At the DFT-HSE06 level, a lead dopant on a titanium site (Pb$_\text{Ti}$) (site 3 of 3) in Ti$_5$Hf$_2$N$_7$ (space group R$\bar{3}$m) (with 20% lead) shows a DOS near E$_F$ (about ±0.4 eV) of 0.199 states/eV per atom.